Computed values

Experimentally, NiO (halite, Fm-3m) has a bulk modulus of 199 GPa (static compression). Calculations on nickel oxide [I4/mmm, no. 139] with rev-vdW-DF2 (remark: doubtful) yield a B_0 of 172 GPa.
With r²SCAN, we obtain for a (010)-oriented CsAuTe2Se surface [C2/c, no. 15] (t_film = 13.2 Å) an EA of 3.03 eV.
With r²SCAN, we obtain for barium incorporated on the lanthanum sublattice in Rb3LaCl6 [R-3, no. 148] (site fraction 1/4) a net magnetic moment of the simulation cell (spin only) of 1 Bohr magnetons and a largest local magnetic moment (spin contribution) of 0.129 Bohr magnetons.
With LDA+SOC, we obtain for a two-dimensional structure of vanadium diselenide [R3m, no. 160] (N = 2 layers) a net magnetization of 0.27 μ_B/atom.
Calculations on a (110)-oriented K2PuCl6 surface [C2/m, no. 12] (t_film = 17.6 Å) with GGA-PBEsol yield a ⟨d_NN⟩ of 2.695 Å, a slab thickness d between the centres of the outermost atoms of 14.71 Å and a minimum interatomic distance of 2.562 Å.
With r²SCAN, we obtain for a neutral Cu interstitial in PtPbAsO6 [P312] (27-atom cell, from the pure elements) a formation energy E_f of -0.15 eV.
Experiment gives bulk Ag (Fm-3m) a band gap of 0 eV (a metal, no gap). With SCC-DFTB (tight binding), we obtain for a (311)-oriented fcc silver surface (t_film = 9.8 Å) a calculated bandgap energy of 0.00 eV.
Calculations on Ni5Cu4 [I4/mmm, no. 139] with HSE12s (remark: doubtful: the run may have ended in a false, metastable or unconverged electronic or spin state) yield an electronic DOS in a window of about ±0.2 eV centered on the Fermi energy of 0.207 states/eV per atom, a spin polarization near E_F of -8.13 % and a largest local magnetic moment (spin contribution) of 0.985 Bohr magnetons.
Calculations on a neutral missing hafnium atom (site 2 of 4) in VHf4TaC6 [P1, no. 1] (36 atoms per supercell) with vdW-DF yield an electronic DOS in a window of about ±0.4 eV centered on the Fermi energy of 0.263 states/eV per atom.
With r²SCAN, we obtain for a (010)-oriented titanium monosilicide surface [Cmmm, no. 65] (t_film = 6.2 Å) an E_vac − E_F of 3.53 eV.
Calculations on bromine incorporated on the sulfur sublattice (3-fold site) in NaH2S2O4 [C2, no. 5] (site fraction 1/8) with r²SCAN yield a net magnetic moment of the simulation cell (spin only) of 1 Bohr magnetons and a largest local magnetic moment (spin contribution) of 0.322 Bohr magnetons.
With rev-vdW-DF2, we obtain for a neutral Te-on-Se antisite (site 2 of 3) in In2Ga2Se3Te [Cm] (48-atom cell, from the pure elements) (remark: doubtful: it includes the strain energy of another functional's geometry) a formation energy E_f of 0.62 eV.
Calculations on phosphorus incorporated on the oxygen sublattice (3-fold site) in orthorhombic copper germanate (site fraction 1/24) with optB88-vdW (remark: not the ground state; doubtful) yield a net magnetic moment of the simulation cell (spin only) of 3 Bohr magnetons.
Calculations on a neutral oxygen interstitial in SrNiCuSi [P-6m2, no. 187] (32 atoms per supercell) with r²SCAN yield a largest displacement of a host atom of 0.416 Å.
Calculations on tantalum incorporated on the zirconium sublattice in HfZr2TiSi8 [Amm2, no. 38] (site fraction 1/8) with GGA-PBEsol yield a substitution energy E_sub of 1.19 eV.
With HSE, we obtain for a (001)-oriented Ba4InO surface [I41/a, no. 88] (t_film = 9.0 Å) a calculated bandgap energy of 0.00 eV.
With r²SCAN, we obtain for a (001)-oriented Sn2HgS3 surface [I4/mmm, no. 139] (t_film = 17.7 Å) a ⟨d_NN⟩ of 2.697 Å, a slab thickness d between the centres of the outermost atoms of 14.02 Å and a minimum interatomic distance of 2.600 Å.
With vdW-DF3-opt2, we obtain for TaRh [Pmma] an electronic DOS in a window of about ±0.4 eV centered on the Fermi energy of 0.820 states/eV per atom.
With TM, we obtain for KYO2 [P63/mmc, no. 194] a calculated bandgap energy of 4.00 eV.
With r²SCAN, we obtain for a neutral lanthanum-on-gold antisite defect in Ca3LaAu4 [Im-3m, no. 229] (32 atoms per supercell) an electronic DOS in a window of about ±0.4 eV centered on the Fermi energy of 0.638 states/eV per atom.
Calculations on HfPd6Zn5 [Cmmm, no. 65] with r²SCAN yield an electronic DOS in a window of about ±0.4 eV centered on the Fermi energy of 0.316 states/eV per atom.
With HSE, we obtain for AlGaSeSTe [Cc, no. 9] a calculated bandgap energy of 2.85 eV.
With HSE06+D3, we obtain for a sheet of HgNO3I [Pnma] (2 layers) a calculated bandgap energy of 3.82 eV.
With HSE, we obtain for SnGe3Se8 [C2] a Hill shear modulus of 10.95 GPa, a modulus of elasticity (Hill average) of 26.89 GPa, a Poisson's ratio (Hill) of 0.228, a longitudinal sound speed in the polycrystalline material of 2.631 km/s, a v_t (polycrystal) of 1.562 km/s and a θ_D from elastic constants of 166.0 K.
Calculations on a neutral S vacancy (site 2 of 4) in Pt2S2SeTe [Cm] (36-atom cell) with DFT-LDA yield an electronic DOS in a window of about ±0.4 eV centered on the Fermi energy of 0.298 states/eV per atom.
With PBEsol+DMFT, we obtain for the (001) surface of MnPt6Ni5 [P2/m] (6.5 Å film) a calculated bandgap energy of 0.00 eV.
With HSE, we obtain for platinum incorporated on the nickel sublattice in Heusler LiNi2Ge (site fraction 1/16) an electronic DOS in a window of about ±0.4 eV centered on the Fermi energy of 0.442 states/eV per atom.
With PBEsol+DMFT, we obtain for a neutral F vacancy (next to 1 Mn and 2 Zn) in MnZnF4 [Pnc2] (24-atom cell) (remark: not the ground state) a long-time d-shell moment in the paramagnet (maximum over sites) of 4.923 Bohr magnetons and a largest instantaneous d-shell magnetic moment of 4.931 Bohr magnetons.
With r²SCAN, we obtain for Mg3ZrPd4 [P4/mmm, no. 123] an electronic DOS in a window of about ±0.4 eV centered on the Fermi energy of 0.484 states/eV per atom.
With MACE-MPA-0 (machine-learned potential), we obtain for Hf2ZrFe6Al3 [Immm, no. 71] a heat of formation of -0.32 eV per atom.
Calculations on a (110)-oriented NbRu2Fe surface [P4/mmm, no. 123] (t_film = 11.0 Å) with GGA-PBEsol yield a surface formation energy of 2.50 J/m².
Calculations on a (100)-oriented PdCu5 surface [Cmmm, no. 65] (t_film = 5.5 Å) with EV93 yield a calculated bandgap energy of 0.00 eV.